DFT results

| Crystal | Case | Theory | Lowest q = 0 optical phonon frequency ν$_{opt}$ (minus sign if imaginary) [1/cm] |
|---|---|---|---|
| vanadium dioxide(R) | under 5 GPa | SevenNet-l3i5 (machine-learned potential) | 100.7 |